Simulation summary

Crystal & System & Method & Zero-point correction to the activation barrier (from the adsorbed state) [eV] & Zero-point correction to the transition-state energy (relative to the separated reactants) [eV] & Zero-point correction to the adsorption energy before reaction [eV] & Zero-point correction to the reaction energy (from the separated reactants to the separated products) [eV] \\
\hline
hydrogen-terminated silicon (111) with one Si-H bond per top-layer atom & etch step (*Si)3Si• + HCl(g) → (*Si)3SiCl + H(g) (the dangling bond taking Cl from HCl), 1.15 nm² supercell & r2SCAN+rVV10 & -0.13 & -0.12 & 0.01 & -0.14 \\